compound & symmetry & system & functional & result \\
\hline
Ti2VSi2 & P4/mbm & - & SCAN+rVV10 & reflectance at 589 nm 50.59 %; index of refraction at 589 nm 3.284; extinction coefficient κ (λ = 589 nm) 2.869; index of refraction at 193 nm 2.112; extinction coefficient κ (λ = 193 nm) 2.225 \\
Ti4Pd2Si3Ge & Amm2 & - & r2SCAN & calculated electronic band gap 0.00 eV \\
Hf$_2$TiPd$_4$P$_4$ & Pm, monoclinic & under uniaxial strain of -2.25% in the [001] direction & HSE06 & calculated electronic band gap 0.00 eV \\
Cu$_3$AsCl$_3$ & Pm, monoclinic & - & r2SCAN & crystal density 4.153 g/cm³; average nearest-neighbor distance ⟨d$_{NN}$⟩ 2.302 Å; cell parameter a 5.979 Å; unit-cell parameter b 3.541 Å; unit-cell parameter c 7.175 Å; lattice angle β of the conventional cell 101.8 deg \\